Computed values

Q: What does r2SCAN meta-GGA give for the (001) face of ZrRuP (zirconium ruthenium phosphide) in Pnma, #62 (Ru-terminated, with P beneath)?
A: The surface energy σ is 2.11 J/m^2.

Q: What does r2SCAN meta-GGA give for the (001) face of Sr3In5 in Cmcm, #63 (terminated by half a plane of SrIn, with Sr beneath)?
A: The surface energy σ is 0.75 J/m^2.

Task: estimate the r2SCAN meta-GGA result for the (100) surface of SrPtIn in Pnma (ending in Sr over In).
Answer: surface energy σ 0.88 J/m^2

Task: estimate the r2SCAN meta-GGA result for the (001) surface of Pd4S in P-421c (ending in half a plane of S over 2 Pd).
Answer: surface energy σ 1.27 J/m^2

Task: estimate the r2SCAN meta-GGA result for the (100) face of Dy3InS6 in Pnnm, #58 (S-terminated, with half a plane of Dy, DyS and 2 S beneath).
Answer: surface energy σ 0.56 J/m^2

Q: What does r2SCAN meta-GGA give for the (20-1) face of Ta2VC2 in C2/m, #12 (Ta2C2-terminated, with V beneath)?
A: The surface energy σ is 2.18 J/m^2.

Task: estimate the r²SCAN+rVV10 result for the (021) face of CdC10N2H8I2 in Cmmm, #65 (terminated by 4 H, with C4I beneath).
Answer: surface energy σ 0.16 J/m^2

Task: estimate the r²SCAN+rVV10 result for the (100) surface of C5H9Cl5MoNO2 in P21 (ending in H over H, half a plane of H, 2 C, half a plane of H, OH and Cl).
Answer: surface energy σ 0.17 J/m^2

Task: estimate the r2SCAN meta-GGA result for the (110) face of wurtzite-stannite Cu2HgGeS4 (HgS-terminated, with CuS beneath).
Answer: surface energy σ 0.26 J/m^2

Q: What does r2SCAN meta-GGA give for the (010) surface of Sr2Sb2O2S3 in C2/m (ending in Sr2Sb2O2S3 over Sr2Sb2O2S3)?
A: The surface energy σ is 0.72 J/m^2.

Task: estimate the r2SCAN meta-GGA result for the (001) surface of Sr2BN2I in P21/m (ending in SrNI over B).
Answer: surface energy σ 0.40 J/m^2

Q: What does r2SCAN meta-GGA give for the (010) face of arsenopyrite-type RuAsS (AsS-terminated, with 2 Ru beneath)?
A: The surface energy σ is 1.30 J/m^2.

Task: estimate the r2SCAN meta-GGA result for the (0001) face of ordered Cs1.5Na0.5MoO4 in P-3m1, #164 (terminated by half a plane of Na, with Cs beneath).
Answer: surface energy σ 0.27 J/m^2

Q: What does r2SCAN meta-GGA give for the (100) face of Hg2ZnO3 in Cmc21, #36 (Hg-terminated, with O beneath)?
A: The surface energy σ is 0.54 J/m^2.

Q: What does r2SCAN meta-GGA give for the (010) face of SrPt2S4 in P21/m, #11 (terminated by half a plane of PtS2, with SrPtS2 beneath)?
A: The surface energy σ is 0.93 J/m^2.

Q: What does r2SCAN meta-GGA give for the (001) face of YCoGa in Pnma, #62 (Y-terminated, with Ga beneath)?
A: The surface energy σ is 1.67 J/m^2.

Task: estimate the r2SCAN meta-GGA result for the (001) face of FeSb2O6 in P42/mnm, #136 (terminated by half a plane of FeO2, with SbO2 beneath).
Answer: surface energy σ 0.89 J/m^2

Q: What does r2SCAN meta-GGA give for the (110) face of perovskite-type LaRh3B (terminated by half a plane of Rh, with LaRhB beneath)?
A: The surface energy σ is 1.81 J/m^2.

Q: What does r2SCAN meta-GGA give for the (10-10) surface of ZrPt3Al2 in P63/mmc (ending in PtAl over ZrPt)?
A: The surface energy σ is 1.91 J/m^2.

Task: estimate the r²SCAN+rVV10 result for the (001) face of USbTe in P4/nmm, #129 (Te-terminated, with U beneath).
Answer: surface energy σ 0.54 J/m^2

Task: estimate the r²SCAN+rVV10 result for the (10-10) face of CsMgBr3 (cesium magnesium tribromide) in P63/mmc, #194 (CsBr-terminated, with 2 Br beneath).
Answer: surface energy σ 0.19 J/m^2

Task: estimate the r2SCAN meta-GGA result for the (0001) face of Ti6N in P-31m, #162 (terminated by 3 Ti, with N beneath).
Answer: surface energy σ 2.43 J/m^2

Task: estimate the r²SCAN+rVV10 result for the (111) face of NaCl-type terbium antimonide (terminated by half a plane of Tb, with Sb beneath).
Answer: surface energy σ 1.64 J/m^2

Q: What does r2SCAN meta-GGA give for the (011) face of MgSn2F6 in P21/c, #14 (Sn-terminated, with F beneath)?
A: The surface energy σ is 0.30 J/m^2.

Task: estimate the r2SCAN meta-GGA result for the (10-14) surface of RbYbO2 in R-3m (ending in O over RbYb).
Answer: surface energy σ 0.56 J/m^2

Q: What does r²SCAN+rVV10 give for the (100) face of La3Au3Sb4 in I-43d, #220 (terminated by half a plane of La2Au2, with 2 Sb beneath)?
A: The surface energy σ is 1.24 J/m^2.

Q: What does r2SCAN meta-GGA give for the (010) face of β-lithium gallium oxide (LiGaO2-terminated, with LiGaO2 beneath)?
A: The surface energy σ is 1.41 J/m^2.

Task: estimate the r2SCAN meta-GGA result for the (100) face of Sc3PtSi3 in Pnma, #62 (Sc-terminated, with PtSi beneath).
Answer: surface energy σ 1.72 J/m^2

Task: estimate the r2SCAN meta-GGA result for the (100) face of Mg3Au2Sn in P4/mmm, #123 (terminated by half a plane of Au2Sn, with 3 Mg beneath).
Answer: surface energy σ 0.92 J/m^2

Task: estimate the r2SCAN meta-GGA result for the (101) face of SrMnAsF in P4/nmm, #129 (Sr-terminated, with MnF beneath).
Answer: surface energy σ 0.87 J/m^2

Task: estimate the r2SCAN meta-GGA result for the (110) face of Hf3Ge in P42/n, #86 (terminated by 2 Hf, with HfGe beneath).
Answer: surface energy σ 1.88 J/m^2

Q: What does r2SCAN meta-GGA give for the (10-10) face of ordered Ge0.25Si0.75O2 in P3221, #154 (terminated by half a plane of Si, with 2 O beneath)?
A: The surface energy σ is 1.03 J/m^2.